Simulation summary

Mo2MgN2S2 (P-3m1) / HSE06 / energy of formation -0.9 eV/atom
ZnIn3N4 (P-43m) / r2SCAN / shear modulus 45 GPa / Young's modulus 122 GPa